First-principles data

| compound | space group | functional | result |
|---|---|---|---|
| NpHCl₆ | P1̄, triclinic | r2SCAN+rVV10 | abs(m_spin) on Np (SOC) 2.00 μ_B |
| K₃TlPa₂Te₆ | C2/m, monoclinic | r2SCAN+rVV10 | abs(m_spin) on Pa (SOC) 0.94 μ_B |
| LiCeSbO | P4/nmm | r2SCAN | abs(m_spin) on Ce (SOC) 0.59 μ_B |
| La₂AgIrO₆ | R3̄, rhombohedral | r2SCAN | abs(m_spin) on Ir (SOC) 0.71 μ_B |
| FrTlMnCl₄ | P2₁/m, monoclinic | r2SCAN+U+rVV10 | abs(m_spin) on Mn (SOC) 4.28 μ_B |
| Sc₂MnPt₃Si₄ | P4̄m2, tetragonal | r2SCAN | abs(m_spin) on Mn (SOC) 3.36 μ_B |
| Tl2Ce2USe6 | C2/m | r2SCAN+rVV10 | abs(m_spin) on Ce (SOC) 1.00 μ_B; abs(m_spin) on U (SOC) 1.86 μ_B |
| PbNiCo₃O₈ | C2/m, monoclinic | r2SCAN+U | abs(m_spin) on Ni (SOC) 1.62 μ_B |